First-principles data

Compound	Theory	Remark	Periphery-diffusion hopping rate per path along the foot of the step at 25 °C [s⁻¹]	Periphery-diffusion hopping rate per path along the foot of the step at 100 °C [s⁻¹]	Periphery-diffusion hopping rate per path along the foot of the step at 250 °C [s⁻¹]	Periphery-diffusion hopping rate per path along the foot of the step at 400 °C [s⁻¹]
single gold adatom at the B-type step edge, with its triangular microfacet, on ruthenium (0001)	transition-state theory on RPBE with PBEsol's prefactor	the same calculation in r2SCAN+rVV10 missed its lab check on barriers	430000	8.7e+06	2.7e+08	1.8e+09